Calculated properties

Mg6 S5 Te1 (space group Pm, No. 6) | PBEsol | bulk modulus: 52 GPa